We ran r²SCAN+D3(BJ) on CaVI4 (space group P2/m) and found that its volumetric mass density is 4.582 g cm⁻³, its average nearest-neighbor distance is 2.926 Å, its a-axis lattice constant is 6.873 Å, its cell length b is 4.248 Å, its unit cell dimension c is 7.432 Å and its cell angle beta (conventional cell) is 90.33 degrees.

We ran DFT (r2SCAN) on PtRuGeSi (space group Pm) and found that its volumetric mass density is 11.12 g cm⁻³, its average nearest-neighbor distance is 2.447 Å, its a-axis lattice constant is 5.728 Å, its cell length b is 3.234 Å, its unit cell dimension c is 6.399 Å and its cell angle beta (conventional cell) is 90.09 degrees.

When BeSnGe₂P₄ (space group I4̄) is calculated with DFT (r2SCAN), the volumetric mass density is 3.985 g cm⁻³, the average nearest-neighbor distance is 2.276 Å, the a-axis lattice constant is 5.676 Å, the unit cell dimension c is 10.27 Å and the avg. NN distance at the Sn site (4 neighbors) is 2.568 Å.

When In₃GaTeSe₂S (space group P1) is calculated with HSE06+D3, the volumetric mass density is 5.107 g cm⁻³, the average nearest-neighbor distance is 2.553 Å, the a-axis lattice constant is 7.963 Å, the cell length b is 7.981 Å and the unit cell dimension c is 9.775 Å.

We ran r²SCAN+D3(BJ) on P₄Te₃ (space group R3̄m) and found that its volumetric mass density is 5.401 g cm⁻³, its average nearest-neighbor distance is 2.632 Å, its a-axis lattice constant is 3.778 Å, its unit cell dimension c is 75.60 Å and its average P-site bond length (first coordination sphere) is 2.649 Å.

Measurements on unstrained Nb3Al (Pm-3n) find a density of 7.29 g/cm³. We ran DFT (r2SCAN) on A15 Nb₃Al (space group Pm3̄n) (uniaxial strain ∥ [001]: -1%) and found that its volumetric mass density is 7.294 g cm⁻³, its average nearest-neighbor distance is 2.639 Å, its shortest bond length from Al to its first coordination sphere is 2.890 Å, its longest Al–X distance (X = first-shell neighbor) is 2.903 Å and its mean transverse normal strain is 0.448 %.

When ScMnPb (space group P4/nmm) is calculated with DFT-PBEsol, the volumetric mass density is 8.626 g cm⁻³, the average nearest-neighbor distance is 2.812 Å, the a-axis lattice constant is 4.107 Å, the unit cell dimension c is 7.008 Å and the avg. NN distance at the Pb site (9 neighbors) is 2.862 Å.

When SrCaPd₂Al₄Si₂ (space group C2) is calculated with DFT (r2SCAN), the volumetric mass density is 4.394 g cm⁻³, the average nearest-neighbor distance is 2.645 Å, the a-axis lattice constant is 5.910 Å, the cell length b is 11.00 Å, the unit cell dimension c is 5.875 Å and the cell angle beta (conventional cell) is 92.90 degrees.